{"compound": "glassy InGaZnO4", "system": "O atom (bonded to 3 Ga; to 1 In and 2 Ga without the defect; 3.24 Å from the defect) at interstitial H (charge -1; as a hydroxyl; nearest metals In at 2.6 Å, Zn at 2.6 Å, Ga at 2.7 Å, Ga at 2.8 Å and In at 3.0 Å)", "method": "LAK on r²SCAN geometries", "remark": "such values missed their lab check; a learned potential made the glass; metals trap two of the electrons, and in HSE06 such forms are almost never as stable as charge +1; includes a lasting rearrangement of the glass", "¹⁷O QCC (C_Q) [MHz]": 4.87}